Computed values

* Hf₃VFe₈ (space group R3m, no. 160): PET-OMat-S (machine-learned potential) elastic constant C44 62.64 GPa, Poisson's ratio (Hill average) 0.274, longitudinal speed of sound in a polycrystal 4.564 km/s, transverse speed of sound in a polycrystal 2.548 km/s, elastic Debye temperature 354.2 K
* Ni5Au (space group P4/mmm): PET-OMat-S (machine-learned potential) elastic constant C44 97.30 GPa, Poisson's ratio (Hill average) 0.348, longitudinal speed of sound in a polycrystal 4.898 km/s, transverse speed of sound in a polycrystal 2.364 km/s, elastic Debye temperature 345.3 K
* Ag3In2 (space group P-3m1): PET-OMat-S (machine-learned potential) elastic constant C44 21.11 GPa, Poisson's ratio (Hill average) 0.396, longitudinal speed of sound in a polycrystal 3.185 km/s, transverse speed of sound in a polycrystal 1.320 km/s, elastic Debye temperature 159.1 K
* Fe4CoPb2 (space group R-3m): MACE-MPA-0 (machine-learned potential) elastic constant C44 16.80 GPa, Poisson's ratio (Hill average) 0.405, longitudinal speed of sound in a polycrystal 3.645 km/s, transverse speed of sound in a polycrystal 1.455 km/s, elastic Debye temperature 196.9 K